First-principles data

CrMo3C2N2 (11-20) surface (space group P3m1), 4.2 Å film; HSE03; work function: 4.2 eV
YbAl3, slab cut parallel to the (311) plane, about 8 Å thick, with Ga for the outermost Al; MS-PBEl; work function: 3.3 eV
Sr2Pt2In (100) surface (space group C2/c), 5.0 Å film; GGA-PBEsol; work function: 2.7 eV
Ag2Cu3 (space group I4/mmm), (001) surface, 8.7 Å film; r²SCAN (remark: doubtful); work function: 4.3 eV
GdPtSi, slab cut parallel to the (110) plane, about 7 Å thick, with Ni for the outermost Pt; HSEsol; work function: 3.7 eV
Cu2InSn (space group Pmmn), (100) surface, 8.2 Å film; GGA-PBEsol; work function: 4.5 eV
MoCoGe (001) surface (space group Pnma), 10.4 Å film; r2SCAN+rVV10; work function: 4.5 eV
UTcC2 (001) surface (space group Pnma), 5.5 Å film; MS-PBEl; work function: 4.6 eV